Simulation summary

At the HISS level, O_C–H complex near the SiO2/4H-SiC(11-20) interface (2.5 Å into the 4H-SiC from interface 1) (remark: one site in one model; the same calculation in HSE06 missed its lab check) shows a transition level above valence band of 4H-SiC (+1/-1) of 3.05 eV.